DFT results

| compound | system | theory | remark | Bader charge of the reacting O atom at the transition state [e] | Bader charge of the reacting Si atom at the transition state [e] | Bader charge of the reacting Cl atom at the transition state [e] | Bader charge of the reacting H atom at the transition state [e] |
|---|---|---|---|---|---|---|---|
| (101) surface of α-cristobalite SiO₂ with a single-silanol density of 4.9 nm⁻² | etch step (*CH2)(*O)2SiF + HCl(g) → (*CH2)(*O)SiClF + *OH (HCl breaking the Si-O back bond; CH2 in place of one of the site's O neighbours), 1.63 nm² surface cell | r²SCAN+rVV10 | charges from the smooth valence density | -1.53 | 3.06 | -0.73 | 0.68 |